Calculated properties

HSEsol gives the (100) surface of potassium scandium ruthenium oxide (KScRu2O6) (Imm2, No. 44) (film 8.4 angstroms in thickness) a net magnetic moment of 0.40 μB per atom.
DFT-LDA predicts that a neutral Mo_Te center in Mo2 S1 Se2 Te1 (R3m, No. 160) (24-atom supercell) has a net spin moment of the cell of 1.998 μB and a largest spin moment on one atom of 1.301 μB.
PBEsol+DMFT gives a Zn_Cu center in copper manganese zirconium sulfide (Cu2MnZrS4) (Fmm2, No. 42) (1 out of 8) a largest lasting moment of a d shell in the paramagnet of 4.643 μB and a largest instantaneous moment of a d shell of 4.684 μB.
MACE-MPA-0+D3(BJ) (machine-learned potential) predicts that Hg2SrZnO4 (P2/m) has a volume of 16.7 Å³ per atom.